DFT results

formula	symmetry	system	method	remark	formation enthalpy [eV]
Mo-Co-Ga compound MoCoGa	I4mm	neutral molybdenum-on-gallium antisite, 27-atom cell, from the pure elements	r²SCAN	doubtful	0.80
NaAgGa2S4	I-4	neutral Ga vacancy (site 1 of 2), 32-atom cell, from the pure elements	LDA	doubtful: it includes the strain energy of another functional's geometry	5.65
Ca2Ir4ZnGe3	P-4m2	neutral Ca vacancy, 30-atom cell, from the pure elements	PET-OMAD-S (machine-learned potential)	-	3.66
Mg-Zr-Pt compound MgZr2Pt	P4mm	neutral zirconium-site vacancy (13-fold site), 32-atom cell, from the pure elements	vdW-DF3-opt2	doubtful: it includes the strain energy of another functional's geometry	3.38
Ti3GeN	Cmcm	neutral Ge-on-Ti antisite (15-fold site), 30-atom cell, from the pure elements	HSE06	doubtful: it includes the strain energy of another functional's geometry	4.03
InGaAl4P6	P3m1	neutral P vacancy (site 4 of 6), 48-atom cell, from the pure elements	MACE-MPA-0 (machine-learned potential)	-	3.51
Ti2ZrMoSe8	-	neutral Ti vacancy in a sheet, 24-atom cell, from the pure elements	PET-OMat-S (machine-learned potential)	-	4.53
zirconium palladium antimonide (Zr2PdSb3)	P-4m2	neutral antimony-site vacancy (5-fold site), 24-atom cell, from the pure elements	HSE06	doubtful: it includes the strain energy of another functional's geometry	2.62
scandium indium nitride (Sc4In3N7)	Imm2	neutral nitrogen-site vacancy (site 1 of 7), 28-atom cell, from the pure elements	PBEsol	-	2.03
indium gallium aluminum antimonide (InGaAl2Sb4)	Amm2	neutral antimony-site vacancy (site 2 of 6), 32-atom cell, from the pure elements	PBEsol	-	2.66
Pt-Sn-Bi compound Pt9Sn2Bi	P4/mmm	neutral platinum-site vacancy (site 3 of 4), 24-atom cell, from the pure elements	r²SCAN	-	0.58
Cs2AcLaS4	P2/m	neutral La-on-Ac antisite, 32-atom cell, from the pure elements	r²SCAN	-	-0.03